Simulation summary

compound; symmetry; system; method; remark; effective mass of electrons [m0]
Mg8S7Se; P3m1; -; GGA-PBEsol; -; 0.25
Ga₃AlP₃As; Cm, no. 8; ε_biax = +3% in the (001) plane, all other strains zero; PBE+D3(BJ); -; 0.08
MgPb₂SSe₂; P-3m1, no. 164; -; DFT-LDA; doubtful: the gap is so narrow that the bands may be inverted; 0.23
Mg2GeO4; Fd-3m; -1% biaxial strain in the (110) plane; DFT-LDA; -; 0.32
InGa₂N₃; I-4m2, no. 119; uniaxial strain ∥ [001]: +1%; DFT-LDA; -; 0.09
Ba₃SrZr₂Hf₂O₁₂; I4mm, no. 107; -; GGA-PBEsol; -; 0.50
ordered Sc₀.₅In₀.₅N; P-3m1, no. 164; -; r2SCAN meta-GGA; -; 0.45
LaGaSc2O6; R3; -; r2SCAN+rVV10; doubtful; 3.11